First-principles data

1. amorphous SiO2 with 4.1 OH per nm², iodoethane adsorbed, 1.45 nm² cell: ωB97M-V//r²SCAN+rVV10 (remark: not checked against measurements; one patch of a glass that a learned potential made; the slab has a lower form) non-dissociative adsorption energy (negative if bound) -0.76 eV
2. bare TiN(100), (1-ethyl-1,4-cyclohexadiene)(ethylbenzene)ruthenium adsorbed on a full inhibitor layer of ethanol (bound by EtOH → C2H5O* + ½ H2; 6.7 per nm²), 1.78 nm² cell: r²SCAN+rVV10 (remark: not checked against measurements; its electronic state is in doubt) non-dissociative adsorption energy (negative if bound) -0.63 eV